Simulation summary

crystal; space group; functional; remark; magnetic moment [μB per atom]
rhombohedral Zr3N; R-3c; r2SCAN; -; 0.00
monoclinic Mo3OS5; Cm; r2SCAN; -; 0.00
tetragonal Mo6Tc3Tl; P4/nmm; r²SCAN+rVV10; -; 0.00
tetragonal Mn2Al; I4/mmm; r2SCAN; -; 0.00
tetragonal Sm2ScAu3Sb4; I-42d; r2SCAN; 4f moments left out; 0.00
triclinic Mg2V2O7; -; r2SCAN; -; 0.00
Li7MgBi; P3m1; r²SCAN+rVV10; -; 0.00
FeHf(BO3)2; P-1; r²SCAN+U; the magnetic order is undecided; 0.00
orthorhombic Cs3NaAu; Cmcm; r²SCAN+rVV10; the magnetic order is undecided; 0.04
rhombohedral SnSb2Te4; R-3m; optB86b-vdW; -; 0.00
Sc2TaC2H2; R-3m; r2SCAN; -; 0.00
monoclinic Mg3Ga2Se6; C2; r2SCAN; -; 0.00